DFT results

La$_4$Ga$_4$O$_4$Se$_3$S$_5$ in Pm / HSE12s+SOC / enthalpy of mixing ΔH$_{mix}$ from the Pbcm end members LaGaOS$_2$ and LaGaOSe$_2$: 8.917 meV/atom